Computed values

[r2SCAN+rVV10] K3GaTe3 (P21/c, monoclinic), (100) surface plane: surface energy = 0.22 J/m2
[RPA, on RPBE's structures] AlB2-type HfB2 (P6/mmm), (10-11) surface, sites: 1: adsorption energy of H in the RPA = -0.90 eV
[DFT-r2SCAN] Zn3Ta2O8 (C2/c, monoclinic), (111) surface plane: surface energy = 0.89 J/m2
[r2SCAN+rVV10] Ga2GeO5 (Pnnm, orthorhombic): density = 4.98 g/cm³, energy above competing phases = 37 meV/atom, cohesive energy = 5.06 eV/atom; vs measured: density 4.98 g/cm³